Calculated properties

| crystal | symmetry | system | method | remark | overall reaction energy per atom removed [eV] |
|---|---|---|---|---|---|
| SnF4(001) facet | - | reaction Sn* + 4 F* + 3 SiBr4(g) → Sn vacancy + SnFBr3(g) + 3 SiFBr3(g) at a top Sn atom (originally bonded to 6 F), surface area of 1.65 nm² per cell | HSE06-D3(BJ)//r²SCAN+rVV10 | r2SCAN+rVV10 missed its lab check on which materials etch | 0.83 |
| bulk AlF3 | R-3c | etch reaction AlF3(s) + CF3COOH(g) → AlF2(CF3COO)(g) + HF(g) | HSE06-D3(BJ)//r²SCAN+rVV10 | only r2SCAN+rVV10 has a lab check's verdict | 2.91 |